{"formula": "Cd2ZrTiO6", "sg": "No. 123", "xc": "MACE-MPA-0 (machine-learned potential)", "lowest optical phonon at the zone centre (negative if imaginary) [cm⁻¹]": -224.5}
{"formula": "Cd4SSe2Te", "sg": "No. 8", "xc": "LDA", "hole mass (harmonic mean over directions) [m_e]": 0.153}
{"formula": "W2Mo2Se7Te", "sg": "No. 156", "xc": "GFN1-xTB (tight binding)", "remark": "without LO-TO splitting", "highest zone-center phonon frequency [cm-1]": 309}
{"formula": "LiCuS2", "sg": "No. 58", "xc": "LDA", "formation energy [eV/atom]": -0.66}